Na3Co2AlO6 in C2/m / r2SCAN+U / shear modulus: 109 GPa / Young's modulus: 264 GPa
AgKPt in Imma / r2SCAN / shear modulus: 34 GPa / Young's modulus: 88 GPa